Computed values

Task: estimate the r²SCAN result for H2ZnSO5 (P-1).
Answer: longest Zn bond length in the first coordination shell 2.202 Å

Task: estimate the GGA-PBEsol result for Zn3Rb2GeAs4 (C222) ((001) biaxial strain, ε = +2%).
Answer: longest Zn bond length in the first coordination shell 2.936 Å and (001) out-of-plane strain -1.625 %

Task: estimate the GGA-PBE result for ordered Mg0.25Zn0.75O (Amm2) (-1% strain applied along the [010] axis).
Answer: longest Zn bond length in the first coordination shell 2.047 Å and average lateral strain 0.288 %

Task: estimate the GGA-PBE result for zinc tin trioxide (P2/c) ((001) biaxial strain, ε = -3%).
Answer: longest Zn bond length in the first coordination shell 2.347 Å and (001) out-of-plane strain 1.992 %

Task: estimate the GGA-PBEsol result for CdZnSnO4 (Imma) (-3% uniaxial strain along [100]).
Answer: longest Zn bond length in the first coordination shell 2.058 Å and average lateral strain 0.896 %

Q: What does GGA-PBE give for orthorhombic ZnGeN2 (Pna21) (-1.2% biaxial strain in the (001) plane)?
A: The longest Zn bond length in the first coordination shell is 2.059 Å and the (001) out-of-plane strain is 0.557 %.

Q: What does GGA-PBE give for Zn5CdO6 (Pmm2) ((001) biaxial strain, ε = +1.6%)?
A: The longest Zn bond length in the first coordination shell is 2.026 Å and the (001) out-of-plane strain is -2.527 %.

Task: estimate the GGA-PBEsol result for Zn4SSe2Te (Pmm2) (+2% strain applied along the [100] axis).
Answer: longest Zn bond length in the first coordination shell 2.586 Å and average lateral strain -0.619 %

Task: estimate the GGA-PBEsol result for ordered Cd0.2Zn0.8O (Cm) ((001) biaxial strain, ε = -0.8%).
Answer: longest Zn bond length in the first coordination shell 1.984 Å and (001) out-of-plane strain 1.121 %

Q: What does GGA-PBE give for ZnCo3Si5 (P3m1) ((0001) biaxial strain, ε = +3.6%) (remark: doubtful)?
A: The longest Zn bond length in the first coordination shell is 2.777 Å.

Task: estimate the GGA-PBEsol result for ZnMg5O6 (Cmmm) ((001) biaxial strain, ε = +0.5%).
Answer: longest Zn bond length in the first coordination shell 2.151 Å and (001) out-of-plane strain -0.348 %

Task: estimate the GGA-PBE result for ZnBaOSe (Pm) ((001) biaxial strain, ε = -3%).
Answer: longest Zn bond length in the first coordination shell 2.054 Å and (001) out-of-plane strain 3.162 %

Task: estimate the GGA-PBEsol result for Al6Zn3Nb4Si3 (Pmm2) ((010) biaxial strain, ε = +1%).
Answer: longest Zn bond length in the first coordination shell 2.919 Å and (010) out-of-plane strain -0.740 %

Task: estimate the GGA-PBEsol result for ordered Mg0.5Zn0.5O (Pmn21) ((001) biaxial strain, ε = -1%).
Answer: longest Zn bond length in the first coordination shell 1.987 Å and (001) out-of-plane strain 1.053 %

Q: What does GGA-PBEsol give for ZnMnSe2 (C2/m) ((001) biaxial strain, ε = +1%)?
A: The longest Zn bond length in the first coordination shell is 2.660 Å and the (001) out-of-plane strain is -0.984 %.